Simulation summary

Within AFQMC, monoclinic Ca2 S2 Se1 in C2/m, No. 12 is found to have an atomisation energy per atom of 4.186 eV/atom.

ScTaN2O in Pmc21 was studied in r2SCAN, where its m_e* equals 0.76 m₀.

Within r2SCAN+D3(BJ), monoclinic As1 Te2 in C2/m, No. 12 is found to have a ⟨d⟩ from the As site to its 5 NNs of 2.866 Å.

rhombohedral Ge1 Se6 Si1 Zn2 in R3, No. 146 (+1.5% [0001] uniaxial strain) was studied in rVV10, where its frequency of the lowest Γ-point optical mode (negative values denote imaginary frequencies) equals 58.71 1/cm.

triclinic Ba2 S1 Se7 Sr2 Ti2 in P1, No. 1 was studied in PBEsol, where its m_e* equals 1.05 m₀.

Within r2SCAN+D3(BJ), monoclinic Bi4 Cl4 O1 S1 Se2 in Cm, No. 8 (+3% [001] uniaxial strain) is found to have a strain energy of 1.516 meV per atom and a uniaxial stress (+ tensile, − compressive) of 0.615 GPa.

Within EAM (force field), Fe2Pd2Al in R-3m is found to have a bulk modulus B_0 of 136 GPa.

AgNiP in F-43m was studied in r2SCAN, where its mean atomic volume equals 15.0 A^3/atom.

Within BLYP, Ag3CuIn2 in Pm (remark: doubtful) is found to have a mean density of states in a window of roughly ±0.4 eV centred on E_F of 0.254 states/eV per atom.

Within r2SCAN, tetragonal Bi1 Ta1 Ti2 in P4/mmm, No. 123 is found to have a unit-cell parameter a of 3.504 Å, a lattice constant c of 6.124 Å, a ρ of 10.72 g/cm3 and an avg. NN distance r_NN of 2.891 Å.

Within r2SCAN, Hf4Si3Ge in Pm (on the lattice of Pt4Si3Ge) is found to have an avg. NN distance r_NN of 2.467 Å and a ⟨d⟩ from the Hf site to its 10 NNs of 2.801 Å.

Within GFN1-xTB (tight binding), tetragonal C4 Si3 Zr1 in P4̄m2, No. 115 (remark: without LO-TO splitting) is found to have a highest-frequency Γ mode without LO–TO splitting of 715 1/cm.

rhombohedral Ga5 P1 Sb4 in R3m, No. 160 (with the lattice vectors of In₅PSb₄) was studied in PET-OMat-S (machine-learned potential), where its frequency of the lowest Γ-point optical mode (negative values denote imaginary frequencies) equals 32.22 1/cm.

Mg2NbZn3 in P4/mmm was studied in BEEF-vdW, where its formation energy per atom equals -0.04 eV/atom.

Within r2SCAN, trigonal Co4 Fe1 Mn1 in P3m1, No. 156 is found to have a formation energy per atom of 0.11 eV/atom.

Within B3PW91, trigonal O1 Zn1 in P3m1, No. 156 is found to have a theoretical direct band gap of 2.670 eV. As measured, O1 Zn1 (wurtzite, P63mc) has a band gap of 3.2 eV.